Meep, on r2SCAN predicts that Ir has a wire-grid extinction ratio at 365 nm of 32.9 dB and a wire-grid transmittance at 365 nm of 75 %.
Meep, on r2SCAN predicts that Ta₂MnAl₃ in R3̄m, #166 has a wire-grid extinction ratio at 365 nm of 30.6 dB and a wire-grid transmittance at 365 nm of 65 %.
Meep, on r2SCAN gives UNiGe in Pnma a wire-grid extinction ratio at 365 nm of 30.8 dB and a wire-grid transmittance at 365 nm of 65 %.
Meep, on r2SCAN+U with the gap of HSE06 gives Sr3Fe2O5 in Immm a wire-grid extinction ratio at 365 nm of 2.3 dB and a wire-grid transmittance at 365 nm of 90 %.
Meep, on r2SCAN gives TbS in Fm-3m a wire-grid extinction ratio at 365 nm of 1.5 dB and a wire-grid transmittance at 365 nm of 59 %.
Meep, on r2SCAN gives MgHfAl₄ in F4̄3m, #216 a wire-grid extinction ratio at 365 nm of 38.0 dB and a wire-grid transmittance at 365 nm of 70 %.
Meep, on r2SCAN gives YSc₂O₄ in Cmcm, #63 a wire-grid extinction ratio at 365 nm of 0.8 dB and a wire-grid transmittance at 365 nm of 91 %.
Meep, on r2SCAN gives ThHg₂ in P6₃/mmc, #194 a wire-grid extinction ratio at 365 nm of 26.3 dB and a wire-grid transmittance at 365 nm of 65 %.
Meep, on r2SCAN predicts that YZrN₂ in R3̄m, #166 has a wire-grid extinction ratio at 365 nm of 6.8 dB and a wire-grid transmittance at 365 nm of 79 %.
Meep, on r2SCAN+rVV10 with the gap of HSE06 gives ordered In₀.₇₅Ga₀.₂₅P in P4̄3m, #215 a wire-grid extinction ratio at 365 nm of 21.1 dB and a wire-grid transmittance at 365 nm of 69 %.
Meep, on r2SCAN+rVV10 gives BiSc₄Te₃ in I4/mmm, #139 a wire-grid extinction ratio at 365 nm of 19.5 dB and a wire-grid transmittance at 365 nm of 68 %.
Meep, on r2SCAN+U with the gap of HSE06 gives Fe₁₁Ti₅O₂₄ in P1, #1 a wire-grid extinction ratio at 365 nm of 6.9 dB and a wire-grid transmittance at 365 nm of 84 %.
Meep, on r2SCAN gives orthorhombic CuS in Cmcm, #63 a wire-grid extinction ratio at 365 nm of 6.9 dB and a wire-grid transmittance at 365 nm of 75 %.
Meep, on r2SCAN+rVV10 gives Cu₂SiTe₂Se in Imm2, #44 a wire-grid extinction ratio at 365 nm of 27.5 dB and a wire-grid transmittance at 365 nm of 66 %.
Meep, on r2SCAN with the gap of HSE06 predicts that Cu2SiTeSe2 in Imm2 has a wire-grid extinction ratio at 365 nm of 20.0 dB and a wire-grid transmittance at 365 nm of 70 %.
Meep, on r2SCAN predicts that ScNbGe in P4/nmm has a wire-grid extinction ratio at 365 nm of 31.0 dB and a wire-grid transmittance at 365 nm of 67 %.
an index that was given by hand predicts that ScNiSn in P6̄2m, #189 (gap: HSE06, wavelength: 365, period: 100, width: 30, height: 150) (remark: with an index that was given by hand) has a wire-grid extinction ratio at 365 nm of 36.6 dB, a wire-grid transmittance at 365 nm of 64 %, a film's refractive index n at 365 nm of 3.12 and a film's extinction coefficient k at 365 nm of 2.60.
Meep, on r2SCAN predicts that ScAgGe in P6̄2m, #189 has a wire-grid extinction ratio at 365 nm of 28.8 dB and a wire-grid transmittance at 365 nm of 66 %.
Meep, on r2SCAN predicts that B20 TcSi has a wire-grid extinction ratio at 365 nm of 35.6 dB and a wire-grid transmittance at 365 nm of 64 %.
Meep, on r2SCAN+rVV10 predicts that CaBe2Ge2-type GdIr₂Si₂ has a wire-grid extinction ratio at 365 nm of 24.1 dB and a wire-grid transmittance at 365 nm of 65 %.
Meep, on r2SCAN predicts that Ho₄AsS₃ in Pm3̄m, #221 has a wire-grid extinction ratio at 365 nm of 8.4 dB and a wire-grid transmittance at 365 nm of 74 %.
Meep, on r2SCAN+U with the gap of HSE06 gives V₄O₅(PO₄)₂ in P1, #1 a wire-grid extinction ratio at 365 nm of 4.8 dB and a wire-grid transmittance at 365 nm of 85 %.
Meep, on r2SCAN+rVV10 predicts that La₃B₂N₄ in Immm, #71 has a wire-grid extinction ratio at 365 nm of 10.9 dB and a wire-grid transmittance at 365 nm of 77 %.
Meep, on r2SCAN gives CuIr₂Te₄ in Fd3̄m, #227 a wire-grid extinction ratio at 365 nm of 23.4 dB and a wire-grid transmittance at 365 nm of 65 %.